Calculated properties

According to optB86b-vdW, TiNb2SiGe5 (C2) has a density of states within about 0.4 eV of the Fermi level of 0.324 states/eV per atom.

According to HSE, a lead-for-gallium substitution (PbGa) in tetragonal Ni2AuGa (P4/mmm) (substituted fraction x = 1/8) (remark: doubtful: the average over energy may be far from the value at the Fermi level itself, and can even change the other way) has a density of states within about 0.4 eV of the Fermi level of 0.197 states/eV per atom.

According to r²SCAN, a neutral Rh interstitial in SrRhGe2Si (I4mm) (25-atom cell) has a density of states within about 0.4 eV of the Fermi level of 0.385 states/eV per atom.

According to LDA, a tantalum-for-aluminum substitution (TaAl) in fluorite-type gold dialuminide (substituted fraction x = 1/32) (remark: doubtful) has a density of states within about 0.4 eV of the Fermi level of 0.342 states/eV per atom.

At the HSEsol level, PtAgCu6 (P4/mmm) shows a density of states within about 0.4 eV of the Fermi level of 0.180 states/eV per atom.

At the r²SCAN level, Au substituting for Al (next to 6 Al and 8 Ru) in Ru2Al3 (I4/mmm) (1 in 15) shows a density of states within about 0.4 eV of the Fermi level of 0.265 states/eV per atom.

At the HSE level, As substituting for N (site 1 of 2) in beta-Cr2N (P-31m) (16.7% As) shows a density of states within about 0.4 eV of the Fermi level of 0.479 states/eV per atom.

According to LDA, a neutral Se interstitial in AlSbSe4 (C2/m) (36-atom cell) has a density of states within about 0.4 eV of the Fermi level of 0.406 states/eV per atom.

According to r²SCAN, a potassium-for-molybdenum substitution (KMo) in trigonal molybdenum monophosphide (MoP) (P3m1) (substituted fraction x = 1/18) has a density of states within about 0.4 eV of the Fermi level of 0.384 states/eV per atom.

According to optB86b-vdW, monoclinic W2Ru3Ir3 (Pm) has a density of states within about 0.4 eV of the Fermi level of 0.564 states/eV per atom.

According to GGA-PBEsol, a neutral rhodium vacancy defect (VRh) in tetragonal RuRh2Co (P4/mmm) (32 atoms per supercell) has a density of states within about 0.4 eV of the Fermi level of 1.292 states/eV per atom, a spin polarisation near the Fermi level of -18.84 %, a net spin moment of the cell of 15.54 μB and a largest spin moment on one atom of 1.758 μB.

According to TM, a chlorine-for-selenium substitution (ClSe) in tetragonal ordered In0.5Al0.5Se (I4/mcm) (substituted fraction x = 1/16) has a density of states within about 0.4 eV of the Fermi level of 0.050 states/eV per atom.